DFT results

Crystal	Space group	Case	Functional	Remark	E_rel (reference: R-3m ordering, 100% unlike pairs) [meV per atom]
Co2PtAl4	R3m	R3m order with 75% unlike pairs	LDA	doubtful: it includes the strain energy of another functional's geometry	-15.08